formula & space group & case & method & result & experiment \\
\hline
SrMg4Ag & Pmma & (211) surface & r2SCAN meta-GGA & work function φ 3.42 eV & - \\
ScNi4As2 & P42/mnm & - & r2SCAN meta-GGA & bulk elastic modulus 169 GPa & - \\
ZnAs2 & P43212 & - & HSE06 hybrid DFT & calculated smallest direct band-gap energy E_g,dir 1.80 eV; calculated E_gap with SO coupling 1.72 eV & ZnAs2 (P21/c): band gap = 0.9 eV (298 K) \\
cation-ordered orthorhombic zinc titanium nitride & - & - & HSE06 hybrid DFT & calculated bandgap energy 3.60 eV & - \\
Mg3Ag4In & R-3m, No. 166 & - & RPBE & H adsorption energy (RPBE) 0.154 eV; ΔE_ads(CO) at the RPBE level -0.22 eV; energy of adsorption of H minus that of CO using the Hammer–Hansen–Nørskov revised PBE (RPBE) functional 0.38 eV & - \\
Co7Pt & P-6m2, No. 187 & - & r2SCAN meta-GGA & net magnetic moment μ 1.64 μB/atom & - \\
Hf2Zr2C3 & C2/c, No. 15 & - & r2SCAN meta-GGA & shear elastic modulus 137 GPa; Young's modulus 328 GPa & - \\
KNaSe & Pnma & (001) surface & r²SCAN+rVV10 & specific surface energy 0.45 J/m2 & - \\